Computed values

C₁₂H₁₂Br₂CdN₂O₂ [P1̄]
functional: HSE06
calculated monolayer band gap: 3.58 eV

uranium(IV) phosphite [P3̄m1]
functional: HSE06
calculated monolayer band gap: 3.45 eV

Nb3SeBr3Cl4 [P3m1]
functional: HSE06
calculated monolayer band gap: 1.76 eV

YSeBr [Pmmn]
functional: HSE06
calculated monolayer band gap: 3.35 eV